First-principles data

Formula, Symmetry, Case, Functional, Remark, Result
ordered Hf0.5Zr0.5O2, Pc, "Y-vacancy pair (Y_Zr–V_O), O site, 1 Hf + 2 Zr neighbours at a mean 2.11 Å, net moment 1 μB at charge -2 and 0 μB at charge -3", r²SCAN, one charge is never the lowest (negative U); the pair isn't bound at some charges; such energies were too low in their lab check, vertical photoionisation energy for electron release from charge state -3 0.88 eV
bixbyite indium oxide, Ia-3, "Te at the O position, N↑ − N↓ equivalent to 0 μB at q = +4 and 1 μB at q = +3", HISS, it has rearranged away from the named sites; one charge is never the lowest (negative U); such values missed their lab check, vertical photoionisation energy for electron release from charge state +3 2.36 eV
monoclinic HfO2, P21/c, "Y on Hf's site next to interstitial H, net spin 1 μB at charge +1 and 0 μB at charge 0", HSE06, the host also self-traps holes; such energies were too low in their lab check, vertical hole photoionization energy of the defect in charge state +1 1.58 eV
β-gallium oxide, C2/m, "Re at the Ga position, at the Ga site with 4 O neighbors (average distance 1.84 Å), spin moment 0 μB in the +4 charge state and 1 μB in the +3 charge state, with the +3 charge state in a metastable structure", HISS, the host also self-traps holes; such values missed their lab check, vertical hole photoionization energy of the defect in charge state +4 3.16 eV
hexagonal lanthanum oxide, P-3m1, "Cr at the La position, N↑ − N↓ equivalent to 5 μB at q = -2 and 4 μB at q = -3", HSE06, one charge is never the lowest (negative U); the spin is unsure; it has rearranged away from the named sites; such energies were too low in their lab check, vertical photoionisation energy for electron release from charge state -3 1.41 eV
baddeleyite (zirconia), -, "Zr interstitial, total spin moment of 0 μB in the 0 charge state and 1 μB in the -1 charge state, with a metastable structure in the 0 charge state", DD-r²SCAN, a lower electronic state was found; such values missed their lab check, vertical photoionisation energy for electron release from charge state -1 1.47 eV
4H-silicon carbide, -, "Cl-C pair (Cl_C–C_i), C(h) site, total magnetization 1 μ_B (q = 0) and 0 μ_B (q = -1)", HSE06, it has rearranged away from the named sites; such energies were too low in their lab check, vertical photoionisation energy for electron release from charge state -1 0.68 eV; vertical emission energy for recombination of a valence band hole with the defect in charge state -1 2.46 eV
magnesium oxide, -, "O interstitial, N↑ − N↓ equivalent to 0 μB at q = 0 and 1 μB at q = -1", HSE06, one charge is never the lowest (negative U); such energies were too low in their lab check, vertical photoionisation energy for electron release from charge state -1 4.47 eV; vertical emission energy for recombination of a valence band hole with the defect in charge state -1 2.07 eV
anatase titanium dioxide, I41/amd, "Fe at the Ti position, N↑ − N↓ equivalent to 5 μB at q = -1 and 4 μB at q = -2", r²SCAN, one charge would lose its carrier to a band; depends on the cell's size; such energies were too low in their lab check, vertical photoionisation energy for electron release from charge state -2 0.11 eV
aluminum nitride, -, "Al interstitial, total spin moment of 1 μB in the 0 charge state and 0 μB in the -1 charge state, with a metastable structure in the -1 charge state", HSE06, such energies were too low in their lab check, vertical photoionisation energy for electron release from charge state -1 1.19 eV; vertical emission energy for recombination of a valence band hole with the defect in charge state -1 4.41 eV
diamond cubic Si, Fd-3m, "Ge on Si's site next to interstitial Si, net spin 0 μB at charge +2 and 1 μB at charge +1", HSE06, one charge is never the lowest (negative U); such energies were too low in their lab check, vertical photoionisation energy for electron release from charge state +1 0.78 eV; vertical emission energy for recombination of a valence band hole with the defect in charge state +1 0.36 eV
β-Si3N4, P63/m, "Ge on Si's site next to interstitial H, net spin 0 μB at charge +1 and 1 μB at charge 0", HISS, it has rearranged away from the named sites; one charge is never the lowest (negative U); such values missed their lab check, vertical photoionisation energy for electron release from charge state 0 5.75 eV; vertical emission energy for recombination of a valence band hole with the defect in charge state 0 0.87 eV
disilicon dinitride oxide, Cmc21, "vanadium at the Si position, N↑ − N↓ equivalent to 2 μB at q = -1 and 3 μB at q = -2", HSE06, such energies were too low in their lab check, vertical photoionisation energy for electron release from charge state -2 1.46 eV; vertical emission energy for recombination of a valence band hole with the defect in charge state -2 5.14 eV
wurtzite beryllium oxide, -, "F at the O position, N↑ − N↓ equivalent to 0 μB at q = +1 and 1 μB at q = 0", r²SCAN, one charge is never the lowest (negative U); such energies were too low in their lab check, vertical photoionisation energy for electron release from charge state 0 3.86 eV; vertical emission energy for recombination of a valence band hole with the defect in charge state 0 4.70 eV
CuAu-type In0.5Ga0.5As, -, "As antisite on the Ga site, N↑ − N↓ equivalent to 1 μB at q = +1 and 0 μB at q = 0", DD-r²SCAN, such values missed their lab check, vertical photoionisation energy for electron release from charge state 0 0.24 eV; vertical emission energy for recombination of a valence band hole with the defect in charge state 0 0.42 eV
alpha-Al2O3, R-3c, "Hf on Al's site next to interstitial H, net spin 1 μB at charge -1 and 0 μB at charge -2, in a metastable form at charge -1", HISS, such values missed their lab check, vertical photoionisation energy for electron release from charge state -2 3.59 eV; vertical emission energy for recombination of a valence band hole with the defect in charge state -2 5.85 eV
hafnium silicate, I41/amd, "Ni at the Hf position, N↑ − N↓ equivalent to 2 μB at q = -2 and 1 μB at q = -3", r²SCAN, such energies were too low in their lab check, vertical photoionisation energy for electron release from charge state -3 1.10 eV; vertical emission energy for recombination of a valence band hole with the defect in charge state -3 4.89 eV
rhombohedral lanthanum aluminate, -, "Co at the Al position, N↑ − N↓ equivalent to 3 μB at q = -1 and 2 μB at q = -2", r²SCAN, such energies were too low in their lab check, vertical photoionisation energy for electron release from charge state -2 1.24 eV; vertical emission energy for recombination of a valence band hole with the defect in charge state -2 3.14 eV
alpha-quartz silica, P3221, "C-vacancy pair (C_Si–V_O), N↑ − N↓ equivalent to 1 μB at q = -1 and 0 μB at q = -2", r²SCAN, it has rearranged away from the named sites; one charge would lose its carrier to a band; such energies were too low in their lab check, vertical photoionisation energy for electron release from charge state -2 1.33 eV; vertical emission energy for recombination of a valence band hole with the defect in charge state -2 5.28 eV